Calculated properties

BaNiO3-type barium titanium sulfide by SevenNet-0 (machine-learned potential) => heat of formation -1.69 eV/atom